Simulation summary

HSE06 predicts that Ag₂₃AuSn₈ [P4/mmm] (remark: doubtful) has a density of states within about 0.4 eV of the Fermi level of 0.249 states/eV per atom.

PBEsol predicts that NdBiSbO₄I [I4/mmm] has a density of 7.730 g/cm³, a mean distance to the nearest neighbour of 2.360 Å, a lattice constant a of 5.510 Å, a lattice constant c of 18.84 Å, a mean distance from Bi to its 4 nearest neighbours of 2.294 Å and a mean distance from Sb to its 4 nearest neighbours of 2.135 Å.

PBEsol predicts that the (001) surface of Mg₂YPd [Cmcm] (12.4 Å thin film) has a work function of 3.24 eV.

PBEsol predicts that the (11-20) surface of Ca₂NBr [R-3m] (7.3 Å thin film) has an ionization energy of 3.10 eV.